{"compound": "cubic perovskite potassium trifluoromanganate", "space_group": "Pm3̄m, cubic", "method": "DFT (r2SCAN)", "bulk elastic modulus [GPa]": 72, "experiment": "bulk modulus 64 GPa (cubic perovskite, 298 K, Murnaghan equation of state fit, X-ray diffraction under pressure)"}
{"compound": "NaCaSb", "space_group": "P4/nmm, tetragonal", "method": "DFT-PBEsol", "electron effective mass [m_e]": 0.45}
{"compound": "La₂MnHfO₆", "space_group": "P4/mmm, tetragonal", "system": "at 3 GPa", "method": "MACE-MPA-0 (machine-learned potential)", "mean atomic volume [Å³/atom]": 13.3}
{"compound": "WMo3N4", "space_group": "P-6m2", "method": "PET-OMAD-S (machine-learned potential)", "remark": "without LO-TO splitting", "highest phonon wavenumber at q = 0 (without LO–TO splitting) [cm^-1]": 639}
{"compound": "ordered MnSe₀.₅Te₀.₅", "space_group": "P3m1, trigonal", "system": "lattice fixed to that of Zn₂SeTe", "method": "DFT-PBE", "net magnetization [μ_B/atom]": 2.43}
{"compound": "pyrochlore Bi₂Os₂O₇", "method": "DFT-PBEsol", "enthalpy of formation [eV per atom]": -1.13}
{"compound": "tantalum(V) oxide", "space_group": "Pbam, orthorhombic", "method": "DFT (LDA)", "theoretical VBM–CBM gap [eV]": 3.02, "experiment": "Ta2O5 (phase not stated): band gap 4.2 eV (300 K)"}
{"compound": "Co₂PtNiSi₄", "space_group": "Pm, monoclinic", "system": "biaxially strained by -1% in the (010) plane", "method": "DFT-PBEsol", "unit cell dimension a [Å]": 5.119, "unit-cell edge length b [Å]": 3.358, "cell length c [Å]": 5.732, "mass density [g/cm^3]": 8.157, "mean NN distance [Å]": 2.281, "minimum first-shell distance around Si [Å]": 2.217}